Calculations on ordered InP0.4As0.6 [I-4m2, #119] with DFT (r2SCAN) yield a lattice constant a of 4.265 angstrom, a cell parameter along the c axis of 30.09 angstrom, a ρ_calc of 5.223 g/cm3 and an average distance from each atom to its closest neighbor of 2.604 angstrom.
With DFT (r2SCAN), we obtain for Na3Ag2AuF6 [C2/m, #12] (-0.8% biaxial strain in the (001) plane) a largest Ag–ligand distance in the first coordination shell of 2.075 angstrom and an ε_⊥ (normal to the (001) plane) of 0.366 %.